r2SCAN run on Sc₂Pt₃Cu₄ (C2/m) finished: principal EFG component Vzz at the Sc site = 2.78 ×10²¹ V/m², EFG asymmetry parameter η at the Sc site = 0.07, absolute value of the nuclear quadrupole coupling constant of scandium = 14.8 MHz, highest nuclear quadrupole resonance frequency of scandium = 3.17 MHz